First-principles data

* hexagonal LaH3O3 (0001) [P63/m], 3.8 Å thick layer: BLYP E_vac − E_VBM 5.68 eV
* β-barium fluorozirconate (110), 12.6 Å thick layer: r2SCAN EA 1.88 eV
* InAlSe2 [P-1]: HSE06 (remark: doubtful: it includes the strain energy of another functional's geometry) formation energy from the elements -0.77 eV per atom
* KTlCl2 [R3m], (11-20) surface, 8.7 Å film: r2SCAN+SOC EA 1.92 eV
* Zr3Ta3Al2C4 [P3m1], neutral Zr vacancy (site 1 of 3), relative to the pure elements, supercell of 36 atoms: HSE06 (remark: doubtful: it includes the strain energy of another functional's geometry) E_f 5.45 eV
* Mo2RhPt [P4/mmm], neutral Mo-on-Pt antisite, relative to the pure elements, supercell of 32 atoms: PBEsol E_f 1.38 eV
* NbRh2Al3 [P4/mmm], Sn substituting for Al (8-fold site), 1/12 substitution: HISS density of states within about 0.4 eV of the Fermi energy 0.304 states/eV per atom
* MgSn4Se5 [C2/m], Bi substituting for Sn (site 2 of 2), 1/12 substitution: optB88-vdW density of states within about 0.4 eV of the Fermi energy 0.188 states/eV per atom
* BeAg2SiSe4 [I-4], Zn substituting for Ag (site 1 of 2), 1/10 substitution: PET-OMat-S+D3(BJ) (machine-learned potential) substitution energy E_sub -0.15 eV
* Hf2PdSi2 [C2/m], As substituting for Si (next to 5 Hf, 3 Pd and 1 Si), 1 in 12: r2SCAN+SOC (remark: doubtful: it includes the strain energy of another functional's geometry) substitution energy E_sub 0.52 eV
* RuPt4Pd [P4/mmm]: r2SCAN bulk modulus B 264 GPa
* SrLa2Ag [P4mm]: PBEsol formation energy from the elements -0.07 eV per atom
* KNaHg2Br6 (11-20) [R-3], 7.1 Å thick layer: r2SCAN E_vac − E_VBM 7.00 eV
* LaZrTe3 (110) [C2/m], 7.8 Å thick layer: r2SCAN (remark: doubtful: the gap is so narrow that the bands may be crossed or inverted) calculated E_g^dir 0.183 eV
* Ga6Te2Se3S [Cm]: r2SCAN+D3(BJ) electron band mass 0.26 m0
* okayamalite (Ca2B2SiO7), (100) facet, 3.5 Å thick layer: HSE06 calculated E_g^dir 5.534 eV
* TaMo15 [Pm-3m], neutral H interstitial, simulation box of 32 atoms: r2SCAN density of states within about 0.4 eV of the Fermi energy 0.560 states/eV per atom
* CaPtZn2 (11-20) [R3m], 6.5 Å thick layer: PBEsol electron work function 3.50 eV
* Yb6O6SeS2 [P-31m]: r2SCAN directional harmonic mean hole mass ⟨1/m_h*⟩⁻¹ 0.781 m0, median energy of optical transitions 8.010 eV, ΔH_mix relative to Yb2O2Se (P-3m1) and Yb2O2S (P-3m1) 4.885 meV/atom
* La3CBi [Pm-3m]: PBEsol bulk modulus B 66 GPa
* cubic antiperovskite Ca3GeO, Sb substituting for Ge, 1/8 substitution: PBEsol+D3(BJ) (remark: doubtful: it includes the strain energy of another functional's geometry) substitution energy E_sub -0.76 eV
* Zr6C3O2 [C2/m]: MACE-MPA-0 (machine-learned potential) V/N 13.9 Å^3/atom
* AuCuZn2 (100) [Pmmn], 4.4 Å thick layer: PBEsol electron work function 4.68 eV
* CsRbNa4AsP [C2]: SevenNet-0 (machine-learned potential) (remark: doubtful: it relaxed to a cell whose proportions differ from the given one's by over 8%) bulk modulus B 13 GPa
* USiS (100) [P4/nmm], 3.7 Å thick layer: r2SCAN+SOC electron work function 4.69 eV
* Zr2Sn3S5Se5 [Cm], two-dimensional (2D) nanosheet, 1-layer slab: HSE06+D3(BJ) (remark: doubtful: it includes the strain energy of another functional's geometry) formation energy from the elements -0.81 eV per atom
* Cd2Hg2Se3Te [P3m1], neutral Hg vacancy (next to 4 Se), simulation box of 32 atoms: r2SCAN average nearest-neighbor outward relaxation at the defect site -0.189 Å, largest host-atom relaxation distance 0.286 Å
* InGaAlSb3 [P3m1], neutral In vacancy (site 2 of 2), relative to the pure elements, supercell of 36 atoms: r2SCAN (remark: doubtful) E_f 2.26 eV
* Hf5TaAg2 [P-4m2]: PBEsol V/N 19.4 Å^3/atom
* Ca9In3N2 [P-3m1], neutral N vacancy, simulation box of 28 atoms: LDA density of states within about 0.4 eV of the Fermi energy 0.846 states/eV per atom
* Pd2NiGe4 (11-20) [R-3m], 9.6 Å thick layer: r2SCAN calculated bandgap 0.00 eV
* BaNi2P4 [I4/mmm]: PBEsol+DMFT max. long-lived d moment (PM state) 0.056 μ_B, max. instantaneous d moment 0.976 μ_B, quasiparticle mass enhancement factor m*/m_b 1.145